Simulation summary

1. β-silicon nitride, Mg_Si-O_i, lowest-energy configuration for each charge state: DD-r2SCAN (remark: not checked against measurements) trace of the relaxation volume tensor for q = -1, EF at the VBM 11.9 Å³, relaxation volume of the defect with charge -1, electron chemical potential at the CBM 9.7 Å³